{"formula": "AsFeTa", "sg": "P-62m, #189", "xc": "MS1", "remark": "doubtful: it relaxed to a cell whose proportions differ from the given one's by over 8%", "net magnetic moment [μB per atom]": 0.6}
{"formula": "Au3Ba2Ga4Pd", "sg": "P-4m2, #115", "xc": "PET-OMat-S (machine-learned potential)", "formation energy [eV per atom]": -0.6}
{"formula": "CoHf2Sn2Zr4", "sg": "Amm2, #38", "xc": "r²SCAN", "formation energy [eV per atom]": -0.4}
{"formula": "MnNi4Pd2Pt", "sg": "P4/mmm, #123", "xc": "HSE06", "remark": "doubtful: it includes the strain energy of another functional's geometry", "formation energy [eV per atom]": -0.3}
{"formula": "H4I4SeSn4Te3", "sg": "R3m, #160", "xc": "SCAN+rVV10", "remark": "doubtful: it includes the strain energy of another functional's geometry", "formation energy [eV per atom]": 0.0}
{"formula": "BeHg3S4", "sg": "P-43m, #215", "xc": "PBEsol", "bulk modulus [GPa]": 68}
{"formula": "C26H12S8", "sg": "P-1", "case": "at 2 GPa", "xc": "LDA", "remark": "doubtful", "mean electron effective mass [electron masses]": 1.82}
{"formula": "SeTeZr", "sg": "P6_3mc, #186", "xc": "TM", "remark": "doubtful: it includes the strain energy of another functional's geometry", "formation energy [eV per atom]": -1.2}
{"formula": "Ta4Se3S5", "sg": "R3m", "xc": "rev-vdW-DF2", "density of states within about 0.4 eV of the Fermi level [states/eV per atom]": 0.470}
{"formula": "HfO10Ti2Zr2", "sg": "R3m, #160", "case": "pressure: 5 GPa", "xc": "PBEsol", "volume [Å³ per atom]": 10}
{"formula": "CoHf3SSeTi3", "sg": "P-6, #174", "case": "biaxially strained by -1.6% in the (0001) plane", "xc": "r²SCAN", "remark": "doubtful", "energy relative to the unstrained cell [meV/atom]": 6.517}
{"formula": "Mg2TiSiN4", "sg": "Pmc21", "xc": "SevenNet-l3i5 (machine-learned potential)", "shear modulus (Hill average) [GPa]": 68.20, "Young's modulus (Hill average) [GPa]": 176.6, "highest zone-centre vibration of the computed cell [cm⁻¹]": 840.6, "energy relative to the Pmn21 order [meV/atom]": -3.476, "Poisson's ratio (Hill average)": 0.295, "longitudinal speed of sound in a polycrystal [km/s]": 8.546}